[LDA] an uncharged 180° domain wall in an NbOI2-type monolayer of TiOCl2, started between two chains, two walls per 4 cells (remark: not checked against measurements; the wall may be at a saddle, and functionals differ widely): σ_DW (negative if stripe domains are more stable) = 0.27 meV/Å, DW width, steepest-gradient estimate between rows = 3.4 angstrom, polar displacement ratio u_max/u_0 (peak between walls over uniform layer) = 1
[LDA] uncharged 180° domain wall in an SnS-type monolayer of Ge2SSe (Ge and S above, Ge and Se below), started on a row with a lower metal, two walls per 10 cells (remark: not checked against measurements; the wall may be at a saddle, and functionals differ widely): σ_DW (negative if stripe domains are more stable) = 46.08 meV/Å, DW width, steepest-gradient estimate between rows = 6.6 angstrom, polar displacement ratio u_max/u_0 (peak between walls over uniform layer) = 0.97
[r²SCAN+rVV10] neutral 180° domain wall in monolayer SiSe of the SnS type, initial guess with the wall lying between two rows, two walls every 10 cells (remark: not checked against measurements; the wall may be at a saddle, and functionals differ widely): σ_DW (negative if stripe domains are more stable) = 203.76 meV/Å, DW width, steepest-gradient estimate between rows = 4.5 angstrom, polar displacement ratio u_max/u_0 (peak between walls over uniform layer) = 1.02
[PBEsol] uncharged 180° domain wall in an NbOI2-type monolayer of NbOClI (Cl and I on alternate bridges, with the metals paired across Cl), started between two pairs of chains, two walls per 4 cells (remark: not checked against measurements; the wall may be at a saddle, and functionals differ widely): σ_DW (negative if stripe domains are more stable) = -0.03 meV/Å, DW width, steepest-gradient estimate between rows = 4.4 angstrom, polar displacement ratio u_max/u_0 (peak between walls over uniform layer) = 0.99
[r²SCAN+rVV10] uncharged 180° domain wall in an SnS-type monolayer of Ge2STe (Ge and S above, Ge and Te below), initial guess with the wall lying between two rows, two walls every 10 cells (remark: not checked against measurements; the wall may be at a saddle, and functionals differ widely): σ_DW (negative if stripe domains are more stable) = 122.36 meV/Å, DW width, steepest-gradient estimate between rows = 3.6 angstrom, polar displacement ratio u_max/u_0 (peak between walls over uniform layer) = 1